First-principles data

cubic ZrTc (Pm-3m, No. 221) by r²SCAN -> formation energy -0.40 eV/atom
cubic TaNbTc2 (Fm-3m, No. 225) by r²SCAN -> resistivity at 300 K of a square wire 8 nm wide in r2SCAN 21.3 μΩ cm
CaAu (Cmcm) by r²SCAN+rVV10, for the best-conducting or the mean polarisation -> energy of the lowest plasmon for the best-conducting or the mean polarisation 8.22 eV
LiMoN2H3 (P-6m2) by vdW-DF3-opt2 -> volume 9.1 Å³/atom
monoclinic ZnGa2SnP4 (Pm, No. 6) by HSE -> volume 21.6 Å³/atom
rhombohedral CdZnGe2O6 (R3, No. 146), temperature: 300, carriers: electrons, doping: 19 by r²SCAN's bands with HSE06's correction to the gap (without spin-orbit coupling) -> theoretical band gap of the bands used 3.82 eV
tetragonal MoBe12 (I4/mmm, No. 139) by r²SCAN -> formation energy -0.13 eV/atom
orthorhombic RaHgTeS (Cmc21, No. 36) by r²SCAN with independent particles and vdW-DF-cx's gap -> electronic permittivity by independent particles 9.05, spread of the onset of absorption between polarisations 0.50 eV
orthorhombic NaSnVO4 (Cmcm, No. 63) by HSE -> theoretical band gap 2.76 eV
trigonal HgCdSe2 (P3m1, No. 156) by r²SCAN -> theoretical least direct gap 0.10 eV
cubic Hf2ReRh (Fm-3m, No. 225) by GGA-PBEsol -> density 15.88 g/cm³, states at Fermi level 0.24 per eV per atom
tetragonal LiTlSb2 (P4/mmm, No. 123) by r²SCAN+rVV10, for the best-conducting or the mean polarisation -> energy of the lowest plasmon for the best-conducting or the mean polarisation 12.01 eV